{"formula": "Tl2Sr3Pb2F12", "sg": "C2/m", "xc": "DFT-r2SCAN", "formation enthalpy [eV atom⁻¹]": -3.19}
{"formula": "VRh3", "sg": "Pm-3m", "xc": "r2SCAN+rVV10", "formation enthalpy [eV atom⁻¹]": -0.42}